Computed values

Within Stillinger-Weber (force field), Zn3SSeTe [Cm, monoclinic] (-0.8% uniaxial strain along [010]) is found to have an energy relative to the unstrained cell of 0.503 meV/atom and a uniaxial stress, positive in tension of -0.887 GPa.